Simulation summary

| Crystal | Symmetry | Functional | Result |
|---|---|---|---|
| Li$_3$MoN$_3$(22$\bar{1}$) surface | Cc, #9 | r2SCAN | surface energy 0.98 J/m² |
| Cu$_2$OsTaO$_6$ | R$\bar{3}$, #148 | r²SCAN+U | magnetic moment 0.00 μB per atom |